{"formula": "tetragonal rubidium hexaiodostannate", "xc": "r2SCAN meta-GGA", "D_calc [g/cm3]": 4.41, "E_compound − E_competing phases [meV per atom]": -10, "atomisation energy per atom [eV atom⁻¹]": 2.39}
{"formula": "Rb3CdInCl6", "sg": "R-3c", "xc": "r2SCAN+rVV10", "formation energy [eV atom⁻¹]": -1.85}